At the transition-state theory on ωB97M-V//r²SCAN+rVV10 level, HfCl4 adsorbed on a full inhibitor layer of pyrrole (bound by pyrrole + OH* → C4H4N* + H2O; 3.3 per nm²), less one molecule per cell, on amorphous HfO2 with 6.7 OH per nm² (1.19 nm² cell) (remark: not checked against measurements; one patch of a glass that a learned potential made; with estimated vibrations) shows a Arrhenius activation energy of molecular desorption (250 °C) of 2.43 eV, a log10 of the rate constant of molecular desorption in s⁻¹ (150 °C) of -11.6, a log10 of the rate constant of molecular desorption in s⁻¹ (250 °C) of -6.0 and a log10 of the rate constant of molecular desorption in s⁻¹ (350 °C) of -2.3.
According to transition-state theory on r²SCAN+rVV10, tricarbonyl(trimethylenemethane)ruthenium adsorbed on a full inhibitor layer of trimethoxy(propyl)silane (bound by Si(nPr)(OMe)3 → SiC5H13O2* + CH2O* + ½ H2; 2.0 per nm²) on bare W(110) (1.48 nm² cell) (remark: not checked against measurements; with estimated vibrations) has a Arrhenius activation energy of molecular desorption (250 °C) of 0.57 eV, a log10 of the prefactor of molecular desorption in s⁻¹ (250 °C) of 17.6, a log10 of the rate constant of molecular desorption in s⁻¹ (150 °C) of 10.7, a log10 of the rate constant of molecular desorption in s⁻¹ (250 °C) of 12.1 and a log10 of the rate constant of molecular desorption in s⁻¹ (350 °C) of 12.9.
According to transition-state theory on r²SCAN+rVV10, trimethylamine adsorbed on methylated amorphous SiO2 (a model of SiOCH), with 2.8 Si-CH3 and 1.4 OH per nm² (1.45 nm² cell) (remark: not checked against measurements; one patch of a glass that a learned potential made; the slab may have a lower form) has a Arrhenius activation energy of molecular desorption (250 °C) of 0.70 eV, a log10 of the prefactor of molecular desorption in s⁻¹ (250 °C) of 16.2, a log10 of the rate constant of molecular desorption in s⁻¹ (150 °C) of 7.9, a log10 of the rate constant of molecular desorption in s⁻¹ (250 °C) of 9.5, a log10 of the rate constant of molecular desorption in s⁻¹ (350 °C) of 10.5 and a log10 of the rate constant of molecular desorption in s⁻¹ (450 °C) of 11.3.
According to transition-state theory on rev-vdW-DF2//r²SCAN+rVV10, dichlorobis(cyclopentadienyl)hafnium adsorbed on a full inhibitor layer of acetylacetone (enol) (bound by Hacac + NH2* → C5H7O2* + NH3; 3.4 per nm²), less one molecule per cell, on amorphous Si3N4 with surface densities of 4.3 NH2 and 4.3 NH per nm² (1.16 nm² cell) (remark: not checked against measurements; one patch of a glass that a learned potential made; the slab has a lower form; with estimated vibrations) has a Arrhenius activation energy of molecular desorption (250 °C) of 0.80 eV, a log10 of the rate constant of molecular desorption in s⁻¹ (150 °C) of 8.1, a log10 of the rate constant of molecular desorption in s⁻¹ (250 °C) of 9.9 and a log10 of the rate constant of molecular desorption in s⁻¹ (350 °C) of 11.2.
At the transition-state theory on r²SCAN+rVV10 level, bis(cyclopentadienyl)ruthenium adsorbed on amorphous Ta2O5 with 4.7 OH/nm² (1.27 nm² cell) (remark: not checked against measurements; one patch of a glass that a learned potential made; the slab has a lower form) shows a Arrhenius activation energy of molecular desorption (250 °C) of 1.03 eV, a log10 of the prefactor of molecular desorption in s⁻¹ (250 °C) of 16.7, a log10 of the rate constant of molecular desorption in s⁻¹ (150 °C) of 4.4, a log10 of the rate constant of molecular desorption in s⁻¹ (250 °C) of 6.8, a log10 of the rate constant of molecular desorption in s⁻¹ (350 °C) of 8.3 and a log10 of the rate constant of molecular desorption in s⁻¹ (450 °C) of 9.5.
At the transition-state theory on optB88-vdW//r²SCAN+rVV10 level, (dimethylamino)trimethylsilane adsorbed on NH-covered TiN(111) with one group on every site that the next nitrogen layer would occupy (0.93 nm² cell) (remark: not checked against measurements) shows a Arrhenius activation energy of molecular desorption (250 °C) of 0.67 eV, a log10 of the rate constant of molecular desorption in s⁻¹ (150 °C) of 9.6, a log10 of the rate constant of molecular desorption in s⁻¹ (250 °C) of 11.1, a log10 of the rate constant of molecular desorption in s⁻¹ (350 °C) of 12.1 and a log10 of the rate constant of molecular desorption in s⁻¹ (450 °C) of 12.9.
At the transition-state theory on optB88-vdW//r²SCAN+rVV10 level, MoO2Cl2 adsorbed on a full inhibitor layer of (dimethylamino)trimethylsilane (bound by SiMe3(NMe2) → SiC4H12N* + CH3*; 0.9 per nm²) on bare amorphous Al2O3 (1.11 nm² cell) (remark: not checked against measurements; one patch of a glass that a learned potential made; with estimated vibrations) shows a Arrhenius activation energy of molecular desorption (400 °C) of 1.71 eV, a log10 of the rate constant of molecular desorption in s⁻¹ (250 °C) of 2.5, a log10 of the rate constant of molecular desorption in s⁻¹ (400 °C) of 6.2 and a log10 of the rate constant of molecular desorption in s⁻¹ (550 °C) of 8.5.
According to transition-state theory on rev-vdW-DF2//r²SCAN+rVV10, MoO2Cl2 adsorbed on a full inhibitor layer of aniline (bound by aniline → C6H6N* + ½ H2; 1.9 per nm²), less one molecule per cell, on bare Ru(0001) (1.57 nm² cell) (remark: not checked against measurements; with estimated vibrations) has a Arrhenius activation energy of molecular desorption (400 °C) of 2.49 eV, a log10 of the rate constant of molecular desorption in s⁻¹ (250 °C) of -6.6, a log10 of the rate constant of molecular desorption in s⁻¹ (400 °C) of -1.2 and a log10 of the rate constant of molecular desorption in s⁻¹ (550 °C) of 2.2.
According to transition-state theory on rev-vdW-DF2//r²SCAN+rVV10, MoCl5 adsorbed on a full inhibitor layer of benzenethiol (bound by PhSH → C6H5* + S* + ½ H2; 2.0 per nm²) on pristine Mo(110) (1.54 nm² cell) (remark: not checked against measurements; with estimated vibrations) has a Arrhenius activation energy of molecular desorption (400 °C) of 2.00 eV, a log10 of the rate constant of molecular desorption in s⁻¹ (250 °C) of -1.3, a log10 of the rate constant of molecular desorption in s⁻¹ (400 °C) of 3.1 and a log10 of the rate constant of molecular desorption in s⁻¹ (550 °C) of 5.8.